{"compound": "ZrMoS4", "space_group": "P-6m2", "system": "arsenic substituting for sulfur (As_S) (next to 3 Zr), 1/16 substitution", "method": "DFT (LDA)", "density of states within about 0.4 eV of the Fermi energy [states/eV per atom]": 0.309}
{"compound": "MoB4", "space_group": "Immm", "system": "(110) surface, 7.6 Å film", "method": "DFT-PBE", "surface energy per unit area [J/m^2]": 1.99}
{"compound": "CoFe", "system": "film, in (100) orientation,, approximately 8 Å thick, with Pt on the outermost Fe sites", "method": "DFT (r2SCAN)", "calculated electronic band gap [eV]": 0.00}
{"compound": "ordered In0.5Ga0.5Se", "space_group": "P3m1", "system": "freestanding sheet, 2 layers thick", "method": "r2SCAN+D3(BJ)", "E_vac − E_VBM [eV]": 5.94}